Formula & Space group & System & Method & Work function Φ [eV] \\
\hline
Ti3AlN & Pm-3m & (110) surface, ending in 2 Ti over TiAlN & r2SCAN meta-GGA & 3.38 \\
Au$_5$Rb(0001) surface & P6/mmm & terminated by RbAu$_2$ over 3 Au & r2SCAN meta-GGA & 2.88 \\
ZrFeP & Pnma & (100) surface, ending in Zr over Zr & r2SCAN meta-GGA & 3.48 \\
Al$_5$InSr$_3$Ba$_2$(10-11) surface & P-6m2 & terminated by Ba (out of BaAl) over half a layer of Sr and InAl$_3$ & r2SCAN meta-GGA & 2.14 \\